Task: estimate the r²SCAN result for Ge substituting for P ($\mathrm{Ge_{P}}$) (site 4 of 8) in Nb$_5$P$_8$Ta$_3$ in Cm, #8 (1 of 16 replaced).
Answer: lattice constant a 15.22 Å, lattice constant b 3.336 Å, lattice constant c 11.91 Å, mean distance from the doped site to its 6 nearest neighbours 2.593 Å and change in volume per atom 0.700 %

Q: What does HSE06 give for the (101) surface of AlNNiO in P4/nmm, #129 (9.4 Å thin film)?
A: The calculated band gap is 0.0 eV.

Q: What does r²SCAN give for La$_2$O$_2$PbSn in P4mm, #99?
A: The energy of mixing from LaSnO and LaPbO in the P4/nmm structure is 2.685 meV/atom.

Q: What does r²SCAN give for Ti substituting for Zr ($\mathrm{Ti_{Zr}}$) in GaRhRuZr in F$\bar{4}$3m, #216 (1 of 8 replaced)?
A: The lattice constant a is 6.239 Å, the mean distance from the doped site to its 8 nearest neighbours is 2.647 Å and the change in volume per atom is -1.203 %.